PBE+D3(BJ) predicts that Pt3PdTe4 [Cm, #8] has a density of states within about 0.2 eV of the Fermi level of 0.511 states/eV per atom. DFT (PBE) predicts that Ti2ZrPb3O9 [Cmm2, #35] has a formation energy of -2.38 eV per atom. DFT (PBE) predicts that HfGeSi4N8 [I-4, #82] (remark: doubtful) has a formation energy of -0.76 eV per atom. PET-OMat-S (machine-learned potential) predicts that ReSnS2Se2 [P3m1, #156] (remark: doubtful: it includes the strain energy of another functional's geometry) has a formation energy of -0.07 eV per atom. PBE+D3 predicts that SiCO4 [C2221] (-1.2% uniaxial strain along [001]) has a hole mass (harmonic mean over directions) of 1.926 m_e. CHGNet 0.3.0 (machine-learned potential) predicts that GaInPSb [Pmm2, #25] (under biaxial strain of +2% in the (001) plane) (remark: doubtful: it relaxed to a cell whose proportions differ from the given one's by over 8%) has an energy relative to the unstrained cell of 1.652 meV/atom and a mean in-plane stress, positive in tension of 0.462 GPa. revTPSS gives TaWN2 [P4/mmm] (on the lattice of TaNbN2) a density of states within about 0.2 eV of the Fermi level of 0.543 states/eV per atom. DFT-LDA gives Pb2Rh3S2 [R-3m, #166] (under biaxial strain of +1% in the (0001) plane) a volume of 18.6 Å³ per atom. GW (G0W0 from PBEsol) predicts that NiAs-type BaO [P63/mmc] (-0.5% biaxial strain in the (0001) plane) has a calculated smallest direct gap of 3.758 eV. As measured, unstrained BaO (NaCl type, Fm-3m) has a smallest direct gap of 3.98 eV (single crystal, 2 K, direct gap at X point). DFT (PBEsol) gives Cd3Mg3P4 [P-42m, #111] a mean electron effective mass of 0.07 electron masses. PBE+U predicts that NiLaSr2O5 [Cmc21, #36] has a net magnetic moment of 0.00 μB per atom. DFT-LDA predicts that AuPt [Pm-3m, #221] has a volume of 15.7 Å³ per atom.